Simulation summary

Compound; Space group; Case; Method; Remark; Formation energy E_f of the defect with charge +2 for a Fermi level at the top of the valence band [eV]; Formation energy E_f of the defect with charge +1 for a Fermi level at the top of the valence band [eV]; Formation energy E_f of the defect with charge 0 for a Fermi level at the top of the valence band [eV]
Hg4BeSe5; I-4; interstitial Be, in the growth that favours it most; r2SCAN+rVV10 with HSE06 band edges; further charges may be stable; 0.18; 0.79; 1.40